[r²SCAN] In on Ta's site in amorphous Ta50N32O18, mean over sites (remark: not checked against measurements; a learned potential made the glass): substitutional formation energy referenced to bulk In and bulk Ta = 2.39 eV
[r²SCAN] Mg-for-Ta substitution in amorphous Ta40W35Si25, mean over sites (remark: not checked against measurements; a learned potential made the glass; only 2 sites gave a value): substitutional formation energy referenced to bulk Mg and bulk Ta = 1.20 eV
[RPBE on rescaled rev-vdW-DF2 geometries] Sn substituted for one Si atom 2.7 Å below the Si-terminated hexagonal MoSi2(10-11) surface (remark: the same calculation in rev-vdW-DF2 missed its lab check on pure metals): E_sub (Sn replacing Si, solid α-Sn and solid Si references) = 1.98 eV, solute segregation energy (zero at the corresponding site 4.5 Å deep, negative where this site is more stable) = -0.18 eV
[BEEF-vdW on rescaled rev-vdW-DF2 geometries] Si-terminated MnP-type RhSi(011) with Sc substituted for one Rh atom 0.5 Å below the surface, axes b < a < c, Sc relaxes off the site (remark: the same calculation in rev-vdW-DF2 missed its lab check on pure metals): substitutional energy of Sc at the Rh site (μ_Sc and μ_Rh from the pure solids) = 0.46 eV, solute segregation energy (zero at the corresponding site 3.3 Å deep, negative where this site is more stable) = -0.41 eV
[BEEF-vdW on rescaled rev-vdW-DF2 geometries] single Mg-for-Si substitution 5.0 Å under the mixed Ni–Si termination of NiSi(010), axes b < a < c (remark: the same calculation in rev-vdW-DF2 missed its lab check on pure metals): substitutional energy of Mg at the Si site (μ_Mg and μ_Si from the pure solids) = 0.73 eV
[RPBE on rescaled rev-vdW-DF2 geometries] P in place of one Si atom in the top plane of the Si/Ti-terminated TiSi(210) surface, axes b < c < a (remark: the same calculation in rev-vdW-DF2 missed its lab check on pure metals): energy change on replacing one silicon atom with phosphorus drawn from gaseous PH3 less 3/2 H2, the removed atom going to solid silicon = -1.03 eV, solute segregation energy (zero at the corresponding site 5.0 Å deep, negative where this site is more stable) = -0.74 eV
[PBEsol on r2SCAN geometries] Sn-for-Ti substitution in amorphous TiB2, mean over sites (remark: not checked against measurements; a learned potential made the glass): substitutional formation energy referenced to bulk Sn and bulk Ti = 4.13 eV
[rev-vdW-DF2] one fluorine atom replacing a host atom 5.2 Å beneath the (100) face of ferromagnetic nickel (remark: this method missed its lab check on pure metals): energy to replace nickel with fluorine, using ferromagnetic solid nickel and gas-phase HF minus ½ H2 as reservoirs = 2.97 eV